{"formula": "AlFe₂O₄ spinel", "sg": "No. 227", "case": "(111)-plane biaxial strain: -1.5%", "xc": "CHGNet 0.3.0 (machine-learned potential)", "remark": "doubtful: the cells may differ in a second way, such as a distortion that only some of them made, so their differences needn't come from the stated change", "E(ε) − E(0) [meV per atom]": -1.755, "mean biaxial stress (tension positive) [GPa]": -2.637}
{"formula": "CaCu₂Sb₂Sr", "sg": "No. 164", "case": "ε_[0001] = +1%, uniaxial", "xc": "DFT (PBE)", "E(ε) − E(0) [meV per atom]": 0.413, "uniaxial stress (tension positive) [GPa]": 0.522}
{"formula": "PtSe₆Sn₂", "sg": "No. 164", "case": "ε_[11-20] = -2.4%, uniaxial", "xc": "DFT-LDA", "E(ε) − E(0) [meV per atom]": 4.038, "uniaxial stress (tension positive) [GPa]": -2.407}
{"formula": "MgO₂Zn", "sg": "No. 160", "case": "(0001)-plane biaxial strain: +2.4%", "xc": "PET-OMat-S (machine-learned potential)", "E(ε) − E(0) [meV per atom]": 10.46, "mean biaxial stress (tension positive) [GPa]": 5.507}
{"formula": "C₂GeSi", "sg": "No. 160", "case": "(11-20)-plane biaxial strain: -0.5%", "xc": "GFN1-xTB (tight binding)", "E(ε) − E(0) [meV per atom]": 0.772, "mean biaxial stress (tension positive) [GPa]": -2.119}
{"formula": "Ge₃Ti₅", "sg": "No. 193", "case": "ε_[0001] = +1.5%, uniaxial", "xc": "SevenNet-0 (machine-learned potential)", "E(ε) − E(0) [meV per atom]": 1.600, "uniaxial stress (tension positive) [GPa]": 2.072}
{"formula": "Na2IrO3", "sg": "C2/m", "case": "+2.25% uniaxial strain along [100]", "xc": "SevenNet-l3i5 (machine-learned potential)", "E(ε) − E(0) [meV per atom]": 2.388, "uniaxial stress (tension positive) [GPa]": 2.950}
{"formula": "GeIn₂O₇Si", "sg": "No. 8", "case": "ε_[010] = -2%, uniaxial", "xc": "SevenNet-l3i5 (machine-learned potential)", "E(ε) − E(0) [meV per atom]": 1.778, "uniaxial stress (tension positive) [GPa]": -2.191}
{"formula": "chalcopyrite BeGeP₂", "case": "uniaxial [001] strain of +3%, laterally clamped", "xc": "PET-OMat-S (machine-learned potential)", "E(ε) − E(0) [meV per atom]": 7.238, "uniaxial stress (tension positive) [GPa]": 4.294}
{"formula": "BaO₆PbZr₂", "sg": "No. 123", "case": "ε_[110] = -4.5%, uniaxial", "xc": "PET-OMAD-S (machine-learned potential)", "E(ε) − E(0) [meV per atom]": 19.17, "uniaxial stress (tension positive) [GPa]": -9.541}
{"formula": "Sr2RuNbO6", "sg": "P4/mmm", "case": "+3% biaxial strain in the (001) plane", "xc": "MACE-MPA-0 (machine-learned potential)", "E(ε) − E(0) [meV per atom]": 19.35, "mean biaxial stress (tension positive) [GPa]": 7.471}
{"formula": "Al₅Co₄Ni", "sg": "No. 83", "case": "-3.6% (001) biaxial strain, out-of-plane dimension fixed", "xc": "DFT (PBEsol)", "remark": "doubtful", "E(ε) − E(0) [meV per atom]": 42.08, "mean biaxial stress (tension positive) [GPa]": -17.59}
{"formula": "Sr2InTaO6", "sg": "C2/m", "case": "+1% biaxial strain in the (100) plane", "xc": "DFT (PBEsol)", "E(ε) − E(0) [meV per atom]": 2.400, "mean biaxial stress (tension positive) [GPa]": 3.040}
{"formula": "BiNaO₆Sr₃", "sg": "No. 167", "case": "uniaxial [1-100] strain of +2.4%, laterally clamped", "xc": "DFT (PBE)", "E(ε) − E(0) [meV per atom]": 2.967, "uniaxial stress (tension positive) [GPa]": 2.725}
{"formula": "FeNiO₂", "sg": "No. 12", "case": "(100)-plane biaxial strain: +2%", "xc": "MACE-MPA-0 (machine-learned potential)", "remark": "doubtful", "E(ε) − E(0) [meV per atom]": 7.215, "mean biaxial stress (tension positive) [GPa]": 5.608}
{"formula": "Pb₂SSe", "sg": "No. 25", "case": "ε_[010] = -0.5%, uniaxial", "xc": "WC", "remark": "doubtful", "E(ε) − E(0) [meV per atom]": 0.307, "uniaxial stress (tension positive) [GPa]": -0.720}
{"formula": "B1 scandium nitride", "case": "(001)-plane biaxial strain: +1.2%", "xc": "PW91", "E(ε) − E(0) [meV per atom]": 4.179, "mean biaxial stress (tension positive) [GPa]": 4.830}
{"formula": "S₃SeSnZr", "sg": "No. 156", "case": "uniaxial [1-100] strain of +1.5%, laterally clamped", "xc": "PET-OMat-S+D3(BJ) (machine-learned potential)", "E(ε) − E(0) [meV per atom]": 1.938, "uniaxial stress (tension positive) [GPa]": 1.801}
{"formula": "InN₂Sc", "sg": "No. 123", "case": "ε_[001] = -0.5%, uniaxial", "xc": "PET-MAD-S 1.6 (machine-learned potential)", "E(ε) − E(0) [meV per atom]": 0.241, "uniaxial stress (tension positive) [GPa]": -1.311}
{"formula": "AlAs₆In₅", "sg": "No. 156", "case": "(0001)-plane biaxial strain: -1.5%", "xc": "DFT-LDA", "E(ε) − E(0) [meV per atom]": 4.969, "mean biaxial stress (tension positive) [GPa]": -1.998}
{"formula": "AgGeLiS₃", "sg": "No. 4", "case": "+2% (001) biaxial strain, out-of-plane dimension fixed", "xc": "revPBE+D3(BJ)", "E(ε) − E(0) [meV per atom]": 4.798, "mean biaxial stress (tension positive) [GPa]": 1.842}
{"formula": "CdS₂Zn", "sg": "No. 186", "case": "(10-10)-plane biaxial strain: +1%", "xc": "MACE-MPA-0+D3(BJ) (machine-learned potential)", "E(ε) − E(0) [meV per atom]": 1.435, "mean biaxial stress (tension positive) [GPa]": 1.027}
{"formula": "As₄Ga₅P", "sg": "No. 160", "case": "(0001)-plane biaxial strain: +1%", "xc": "DFT (PBE)", "E(ε) − E(0) [meV per atom]": 1.913, "mean biaxial stress (tension positive) [GPa]": 1.442}
{"formula": "B2 iron rhodium", "case": "-4.5% (001) biaxial strain, out-of-plane dimension fixed", "xc": "PET-OMat-S (machine-learned potential)", "E(ε) − E(0) [meV per atom]": 36.82, "mean biaxial stress (tension positive) [GPa]": -13.66}
{"formula": "L21 AlFe₂Nb", "case": "+1.5% (001) biaxial strain, out-of-plane dimension fixed", "xc": "PET-OMat-S (machine-learned potential)", "E(ε) − E(0) [meV per atom]": 8.870, "mean biaxial stress (tension positive) [GPa]": 7.060}
{"formula": "MoNb₃O₈", "sg": "No. 65", "case": "(100)-plane biaxial strain: -2%", "xc": "SevenNet-0 (machine-learned potential)", "E(ε) − E(0) [meV per atom]": 13.44, "mean biaxial stress (tension positive) [GPa]": -9.291}
{"formula": "AlMo₂W", "sg": "No. 10", "case": "(100)-plane biaxial strain: +0.8%", "xc": "EAM (force field)", "E(ε) − E(0) [meV per atom]": 2.188, "mean biaxial stress (tension positive) [GPa]": 2.660}
{"formula": "tetragonal calcium titanate perovskite", "case": "(001)-plane biaxial strain: +2.4%", "xc": "SevenNet-l3i5 (machine-learned potential)", "E(ε) − E(0) [meV per atom]": 11.59, "mean biaxial stress (tension positive) [GPa]": 6.576}
{"formula": "ScIn2AlO6", "sg": "R3", "case": "+1% uniaxial strain along [0001]", "xc": "MACE-MPA-0 (machine-learned potential)", "E(ε) − E(0) [meV per atom]": 0.708, "uniaxial stress (tension positive) [GPa]": 1.968}
{"formula": "HfO₈Ti₃", "sg": "No. 115", "case": "(100)-plane biaxial strain: -0.5%", "xc": "GFN1-xTB (tight binding)", "E(ε) − E(0) [meV per atom]": -0.257, "mean biaxial stress (tension positive) [GPa]": 0.305}
{"formula": "TiC (titanium carbide)", "sg": "No. 194", "case": "+2% (10-10) biaxial strain, out-of-plane dimension fixed", "xc": "PET-OMat-S (machine-learned potential)", "E(ε) − E(0) [meV per atom]": 12.98, "mean biaxial stress (tension positive) [GPa]": 8.308}
{"formula": "Al₂GaP₃", "sg": "No. 156", "case": "(0001)-plane biaxial strain: -2.4%", "xc": "GFN1-xTB (tight binding)", "E(ε) − E(0) [meV per atom]": 12.20, "mean biaxial stress (tension positive) [GPa]": -3.988}